Computed values

Task: estimate the PBEsol on HSE06 geometries result for a Zr atom occupying a Hf lattice site adjacent to a Zr atom occupying a Hf lattice site in monoclinic HfO₂ (P2₁/c, #14) (charge -1, spin 1/2, about C1 symmetry, nucleus: Hf with 7 O at 2.03 to 2.25 Å, 3.35 Å from the atom with the most spin).
Answer: integrated spin magnetization in the atom's Voronoi volume 0.040 electrons

Q: What does r²SCAN on HSE06 geometries give for a C vacancy adjacent to a B atom occupying a C lattice site in zincblende SiC (3C polytype, charge 0, spin 1/2, about Cs symmetry, nucleus: C with 4 Si at 1.86 to 1.89 Å, 3.56 Å from the atom with the most spin, mean of 2 alike)?
A: The integrated spin magnetization in the atom's Voronoi volume is 0.031 electrons.

Q: What does DD-PBE0 on HSE06 geometries give for H in an interstitial position adjacent to substitutional S in diamond cubic Si (charge 0, spin 1/2, about C3v symmetry, nucleus: Si with 4 Si at 2.35 to 2.36 Å, 3.86 Å from the atom with the most spin, mean of 3 alike) (remark: the cell is far too small for this state)?
A: The integrated spin magnetization in the atom's Voronoi volume is 0.009 electrons.